* (100)-oriented Si₀.₅Ge₀.₅ (2×1 surface reconstruction, termination of 1 H/dimer atom), recoil ejection of SiH from the surface, kick 25° from the outward normal at a random open azimuth to the group SiH as a whole, which has 3 Si-Ge bonds to the surface and whose Si lies 1.47 Å below the highest atom, 1.22 nm² cell at 0 K: r²SCAN (remark: Bader's method divides the host's own bonds unreliably) Bader charge on the kicked Si atom before the kick 0.91 e, average Bader charge on the bonded Ge neighbours prior to recoil -0.13 e